Calculated properties

Calculations on TiV2N in P4/nmm with PBEsol+DMFT yield a largest screened d-shell local moment in the paramagnetic phase of 0.327 μB, a max. instantaneous d moment of 1.915 μB and a mass enhancement m*/m of 1.339.

With PBEsol+DMFT, we obtain for CNb2SeTe in Cm, no. 8 a largest screened d-shell local moment in the paramagnetic phase of 0.000 μB, a max. instantaneous d moment of 1.692 μB and a mass enhancement m*/m of 1.060.